First-principles data

We ran ωB97M-V//PBE0-D3(BJ) on the gas-phase reaction ZrCp(NMe2)3 + H2O → ZrCp(NMe2)2(OH) + HNMe2 (remark: not checked against measurements; the reactants first form a complex; the barrier from the reactants' complex may be much higher) and found that its enthalpy of activation, ΔH‡, at T = 298 K for a single step, with separated reactants as the zero of enthalpy is -11.6 kJ/mol, its one-step free-energy barrier at T = 298 K and p = 1 bar, measured from the isolated reactants is 41 kJ/mol, its one-step free-energy barrier at T = 500 K and p = 1 bar, measured from the isolated reactants is 75 kJ/mol and its one-step free-energy barrier at T = 700 K and p = 1 bar, measured from the isolated reactants is 109 kJ/mol.

When dissociation of adsorbed SiCl3I into SiCl3* and I* on Si-terminated TaSi2(10-12) is calculated with rev-vdW-DF2 (remark: not checked against measurements; the surface itself rearranges), the ΔE_r (each adsorbed species calculated separately) is -1.45 eV.